When W2MoReTe8 (Pm) is calculated with PBE+D3(BJ), the volume per atom is 24.5 Å³/atom.
We ran BLYP on Mg3CdO4 (Pm-3m) and found that its volume per atom is 11.4 Å³/atom.
When a 2D form of WSeTe (in-plane ε_xx = ε_yy = +2.4%) is calculated with HSE06@PBE, the electron affinity χ is 3.51 eV.
We ran GGA-PBE on W3MoFe8 (P3m1) (biaxially strained by +2% in the (10-10) plane) (remark: doubtful) and found that its net magnetic moment μ is 0.39 μB per atom.
We ran PBE+D3 on Ga2AsSb (P3m1) and found that its volume per atom is 26.6 Å³/atom.
When Hf3ZrO8 (P-4m2) (biaxially strained by +0.8% in the (100) plane) is calculated with BLYP, the conduction-band effective mass is 1.01 m_0.
When GaAl2BN4 (P3m1) (at 6 gigapascals) is calculated with GGA-PBEsol, the theoretical lowest direct bandgap is 3.567 eV.
When Pb2TeS (R-3m) (biaxially strained by -1.5% in the (0001) plane) is calculated with PBE0, the theoretical lowest direct bandgap is 1.601 eV.
We ran GGA-PBE on a 2D form of CuSnO2 (remark: doubtful) and found that its work function Φ is 5.12 eV.
When Ir2Ni2SiGe3 (Pm) (at 16 gigapascals) is calculated with GGA-PBEsol, the cell length a is 5.380 Å, the lattice constant b is 3.286 Å, the length of lattice vector c is 5.865 Å, the density ρ is 11.98 g/cm³, the nearest-neighbor distance averaged over all atoms is 2.328 Å and the smallest first-neighbour distance of germanium is 2.314 Å.
We ran r²SCAN on TaNbCN (P3m1) ([0001] axis strained uniaxially by -2.4%) and found that its DOS near E_F (about ±0.2 eV) is 0.471 states/eV per atom, its Fermi-surface average of v_F is 3.996 10⁵ m/s, its E(ε) − E(0) is 16.67 meV/atom and its uniaxial stress (tension positive) is -20.06 GPa.
When Ni3Ag3Sn2 (Pmm2) is calculated with GGA-PBEsol, the volume per atom is 15.3 Å³/atom.
We ran PW91 on Mg3Sn (Pm-3m) and found that its DOS near E_F (about ±0.2 eV) is 0.408 states/eV per atom and its Fermi-surface average of v_F is 9.547 10⁵ m/s.
When SiGe (Ama2) ([010] axis strained uniaxially by +2%) is calculated with GGA-PBEsol, the volume per atom is 21.6 Å³/atom.
When Cd3ZnTe4 (P-43m) is calculated with HSE06@PBE, the theoretical lowest direct bandgap is 1.597 eV.
When In2GaAlAs4 (Pmm2) (biaxially strained by +2.4% in the (010) plane) is calculated with GGA-PBEsol, the E(ε) − E(0) is 10.43 meV/atom and the average of the two in-plane principal stresses (tension taken as positive) is 2.702 GPa.
When InAlSb2 (R3m) is calculated with GW (G0W0 from PBE), the theoretical band-gap energy is 0.79 eV.
When LaGaO3 (Imma) is calculated with GGA-PBEsol, the cell length a is 5.466 Å, the lattice constant b is 7.734 Å, the length of lattice vector c is 5.531 Å, the density ρ is 7.290 g/cm³, the nearest-neighbor distance averaged over all atoms is 2.054 Å and the smallest first-neighbour distance of lanthanum is 2.374 Å. Experimentally, LaGaO3 (perovskite, Pnma) has a density of 7.208 g/cm³ (from unit-cell volume).
When a sheet of BiSbSeTe2 is calculated with GGA-PBE, the formation energy is -0.24 eV per atom.
We ran MACE-MPA-0 (machine-learned potential) on copper gallium diselenide (CuGaSe2) (P6_3/mmc) and found that its formation energy is -0.22 eV per atom. As measured, CuGaSe2 (I-42d) has a formation enthalpy of -316.6 kJ/mol.
When chromium(II) bromide (CrBr2) (P-1) (biaxially strained by -1% in the (001) plane) is calculated with DFT-LDA, the maximum local spin moment is 4.001 μB.
We ran MACE-MPA-0 (machine-learned potential) on TaWRu2 (Pmmm) and found that its lowest Γ-point phonon frequency excluding acoustic modes (imaginary reported as negative) is 67.12 cm⁻¹.
When HfReS3Se (P3m1) (+3% shear strain between [1-100] and [0001]) is calculated with PBE+D3(BJ), the nearest-neighbor distance averaged over all atoms is 2.483 Å, the smallest first-neighbour distance of hafnium is 2.502 Å and the distance from hafnium to the furthest atom in its first coordination sphere is 2.649 Å.
When CdInTeSe (P4/mmm) is calculated with r²SCAN, the DOS near E_F (about ±0.2 eV) is 0.218 states/eV per atom and the Fermi-surface average of v_F is 11.26 10⁵ m/s.
When ScGa2AlN4 (P3m1) is calculated with GGA-PBE, the cell length a is 3.266 Å, the length of lattice vector c is 10.56 Å, the density ρ is 4.553 g/cm³, the nearest-neighbor distance averaged over all atoms is 1.964 Å, the smallest first-neighbour distance of aluminum is 1.890 Å and the distance from aluminum to the furthest atom in its first coordination sphere is 1.960 Å.
We ran GGA-PBE on CdPbSSe (Cm) and found that its formation energy is -0.50 eV per atom.
We ran GGA-PBEsol on TaNb3P4 (Pmm2) (remark: doubtful) and found that its DOS near E_F (about ±0.2 eV) is 0.114 states/eV per atom.
When Zn3In (Pm-3m) is calculated with PET-OMat-S (machine-learned potential), the lowest Γ-point phonon frequency excluding acoustic modes (imaginary reported as negative) is 22.51 cm⁻¹.
When Cd2NF (R-3m) ([0001] axis strained uniaxially by +0.5%) is calculated with RPBE, the DOS near E_F (about ±0.2 eV) is 0.128 states/eV per atom, the E(ε) − E(0) is 0.065 meV/atom and the uniaxial stress (tension positive) is 0.363 GPa.
We ran optB88-vdW on Li5AgO2S (P4/mmm) ([100] axis strained uniaxially by -0.75%) and found that its E(ε) − E(0) is 0.241 meV/atom and its uniaxial stress (tension positive) is -0.630 GPa.
When cubic diamond (carbon) is calculated with r²SCAN, the Poisson's ratio (Voigt–Reuss–Hill average) is 0.068, the hardness (Vickers, empirical estimate) is 82.52 GPa, the speed of sound (longitudinal, polycrystalline) is 18.29 km/s, the polycrystalline shear wave velocity is 12.45 km/s and the Debye temperature derived from elastic moduli is 2268 K. Experiment gives C (Fd-3m) a Poisson's ratio of 0.07 (diamond, CVD), a hardness of 8000 kgf/mm² (diamond), a longitudinal speed of sound of 18000 m/s (diamond), a transverse speed of sound of 12.31 km/s (cubic, 298 K, quasi-isotropic) and a Debye temperature of 2200 K (diamond, approximate).
We ran GGA-PBEsol on ScGaO3 (C2/c) and found that its formation energy is -2.63 eV per atom.